Computed values

Within DFT (r2SCAN), an O atom (bonded to 2 In, 1 Ga and 1 Zn; to 2 In and 1 Ga without the defect; 3.72 Å from the defect) at interstitial H (charge +1; as a hydroxyl; nearest metals Ga at 2.4 Å, Ga at 2.5 Å, Ga at 2.6 Å, In at 2.8 Å and Zn at 2.8 Å) in amorphous In-Ga-Zn oxide (In:Ga:Zn = 2:3:1) (remark: not checked against measurements; a learned potential made the glass; without the cell's charged background, about 0.2 eV higher per unit of positive charge; with the core hole its sign may differ) is found to have an O 1s XPS binding energy shift (initial-state approximation) referenced to the mean of all O sites in the defect-free film of -0.35 eV and a ΔE_B(O 1s, initial state) with respect to the same site in the defect-free cell of 0.34 eV. An O atom (bonded to 3 Ga; 2.89 Å from the defect) at an O vacancy (charge +2; the missing O was bonded to 2 Ga and 1 Zn; nearest metals Ga at 2.0 Å, Ga at 2.1 Å, Zn at 2.5 Å, Ga at 3.6 Å and Zn at 3.7 Å) in non-crystalline Ga-Zn oxide of metal composition Ga:Zn = 5:1 was studied in DFT (r2SCAN) (remark: not checked against measurements; a learned potential made the glass; without the cell's charged background, about 0.2 eV higher per unit of positive charge; with the core hole its sign may differ), where its O 1s XPS binding energy shift (initial-state approximation) referenced to the mean of all O sites in the defect-free film equals 0.99 eV and its ΔE_B(O 1s, initial state) with respect to the same site in the defect-free cell equals 0.22 eV. An O atom (bonded to 3 Ga; 2.62 Å from the defect) at interstitial H (charge -1; as a hydroxyl; nearest metals Ga at 2.3 Å, Ga at 2.5 Å, Ga at 2.6 Å, Ga at 2.7 Å and Ga at 2.7 Å) in non-crystalline In-Ga oxide of metal composition In:Ga = 1:5 was studied in DFT (r2SCAN) (remark: not checked against measurements; a learned potential made the glass; metals trap two of the electrons, and in HSE06 such forms are almost never as stable as charge +1; includes a lasting rearrangement of the glass; without the cell's charged background, about 0.2 eV higher per unit of positive charge; with the core hole its sign may differ), where its O 1s XPS binding energy shift (initial-state approximation) referenced to the mean of all O sites in the defect-free film equals 0.70 eV and its ΔE_B(O 1s, initial state) with respect to the same site in the defect-free cell equals -0.01 eV. An O atom (bonded to 2 In and 2 Ga; to 1 In and 2 Ga without the defect; 2.47 Å from the defect) at interstitial H (charge -1; as H on metal; nearest metals Ga at 1.7 Å, In at 2.0 Å, Ga at 2.6 Å, In at 3.6 Å and Ga at 3.7 Å) in non-crystalline In-Ga oxide of metal composition In:Ga = 3:1 was studied in DFT (r2SCAN) (remark: not checked against measurements; a learned potential made the glass; usually not the lowest form at this charge; without the cell's charged background, about 0.2 eV higher per unit of positive charge; with the core hole its sign may differ), where its O 1s XPS binding energy shift (initial-state approximation) referenced to the mean of all O sites in the defect-free film equals 0.19 eV and its ΔE_B(O 1s, initial state) with respect to the same site in the defect-free cell equals -0.24 eV. An O atom (bonded to 3 In; 3.08 Å from the defect) at an O vacancy (charge 0; the missing O was bonded to 4 In; nearest metals In at 1.7 Å, In at 2.1 Å, In at 2.1 Å, In at 2.3 Å and Ga at 3.3 Å) in non-crystalline In–Ga–Zn oxide with [In]:[Ga]:[Zn] = 3:2:1 was studied in DFT (r2SCAN) (remark: not checked against measurements; a learned potential made the glass; with the core hole its sign may differ), where its O 1s XPS binding energy shift (initial-state approximation) referenced to the mean of all O sites in the defect-free film equals -0.20 eV and its ΔE_B(O 1s, initial state) with respect to the same site in the defect-free cell equals 0.16 eV. Within DFT (r2SCAN), an O atom (bonded to 3 In; 3.13 Å from the defect) at an O vacancy (charge +2; the missing O was bonded to 2 In and 2 Zn; nearest metals Zn at 2.2 Å, Zn at 2.7 Å, In at 2.8 Å, In at 3.0 Å and Zn at 3.1 Å) in non-crystalline In-Zn oxide of metal composition In:Zn = 1:2 (remark: not checked against measurements; a learned potential made the glass; without the cell's charged background, about 0.2 eV higher per unit of positive charge; with the core hole its sign may differ) is found to have an O 1s XPS binding energy shift (initial-state approximation) referenced to the mean of all O sites in the defect-free film of -0.20 eV and a ΔE_B(O 1s, initial state) with respect to the same site in the defect-free cell of -0.05 eV. An O atom (bonded to 3 Ga; 2.68 Å from the defect) at an O vacancy (charge 0; the missing O was bonded to 1 In and 2 Ga; nearest metals In at 1.6 Å, Ga at 1.7 Å, Ga at 2.4 Å, Ga at 3.2 Å and Ga at 3.7 Å) in non-crystalline In-Ga oxide of metal composition In:Ga = 1:2 was studied in DFT (r2SCAN) (remark: not checked against measurements; a learned potential made the glass; with the core hole its sign may differ), where its O 1s XPS binding energy shift (initial-state approximation) referenced to the mean of all O sites in the defect-free film equals 0.25 eV and its ΔE_B(O 1s, initial state) with respect to the same site in the defect-free cell equals -0.15 eV. Within DFT (r2SCAN), an O atom (of a hydroxyl; neighbours Ga at 1.86 Å (which has 5 O), Ga at 1.96 Å (6 O); H at 1.014 Å; 1.01 Å from the defect) at an O vacancy holding two H (charge +2; as one H on metal and a hydroxyl; the missing O was bonded to 1 In and 2 Ga; nearest metals Ga at 1.8 Å, Ga at 2.0 Å, In at 2.6 Å, In at 3.3 Å and In at 3.3 Å) in non-crystalline In-Ga oxide of metal composition In:Ga = 2:1 (remark: not checked against measurements; a learned potential made the glass; includes a lasting rearrangement of the glass; without the cell's charged background, about 0.2 eV higher per unit of positive charge; with the core hole its sign may differ) is found to have an O 1s XPS binding energy shift (initial-state approximation) referenced to the mean of all O sites in the defect-free film of 0.53 eV and a ΔE_B(O 1s, initial state) with respect to the same site in the defect-free cell of 0.83 eV. Within DFT (r2SCAN), an O atom (bonded to 3 Ga; 2.38 Å from the defect) at an O vacancy (charge 0; the missing O was bonded to 3 Ga and 1 Zn; nearest metals Ga at 1.4 Å, Ga at 1.8 Å, Ga at 2.4 Å, Zn at 2.5 Å and Ga at 3.7 Å) in amorphous In-Ga-Zn oxide (In:Ga:Zn = 1:4:1) (remark: not checked against measurements; a learned potential made the glass; with the core hole its sign may differ) is found to have an O 1s XPS binding energy shift (initial-state approximation) referenced to the mean of all O sites in the defect-free film of 0.03 eV and a ΔE_B(O 1s, initial state) with respect to the same site in the defect-free cell of 0.16 eV.